Simulation summary

Q: What does r2SCAN+rVV10 give for Fm-3m Mg2Si(111) with a Pnma GaO2H(100) overlayer?
A: The ideal work of separation is 0.753 J/m2, the shortest nearest-neighbour distance across the interface is 2.04 Å and the interface dipole potential is -0.246 eV.

Task: estimate the r2SCAN+rVV10 result for Pnnm FeP2(101) with a Pnnm OsP2(101) overlayer.
Answer: ideal work of separation 4.19 J/m2, shortest nearest-neighbour distance across the interface 2.25 Å and interface dipole potential 0.319 eV

Task: estimate the r2SCAN+rVV10 result for R3m MoS2(0001) with a Fm-3m BaF2(111) overlayer.
Answer: ideal work of separation 0.266 J/m2, shortest nearest-neighbour distance across the interface 2.92 Å and interface dipole potential 0.132 eV

Task: estimate the r2SCAN+rVV10 result for I4/mmm Ca4As2O(101) with a P-3m1 HfTe2(0001) overlayer (remark: this method failed a lab check: work of separation).
Answer: ideal work of separation 0.608 J/m2